| formula | space group | theory | E_f [eV/atom] |
|---|---|---|---|
| Ti2AgAl3 intermetallic | P3m1, No. 156 | DFT-r2SCAN | -0.10 |